TaIrBe (Pnma, #62)
functional: PBE
V/N: 13.5 Å³/atom